Computed values

[transition-state theory with Eckart tunneling on PW6B95-D3(BJ)//ωB97X-D3(BJ)] the gas-phase oxidative addition Ru(Me-amd)2(CO) + SiH2Cl2 → Ru(Me-amd)2(SiH2Cl)Cl(CO), Me-amd: N,N'-dimethylacetamidinate (remark: the same calculation in ωB97M-V missed its lab check on rates; overstated, as the saddle lies below the reactants; may be far slower at low pressure; the pair may be trapped as a complex): log10(k_∞/cm³ molecule⁻¹ s⁻¹) at 100 °C = -15.6, log10(k_∞/cm³ molecule⁻¹ s⁻¹) at 200 °C = -15.7, log10(k_∞/cm³ molecule⁻¹ s⁻¹) at 300 °C = -15.8, log10(k_∞/cm³ molecule⁻¹ s⁻¹) at 400 °C = -15.8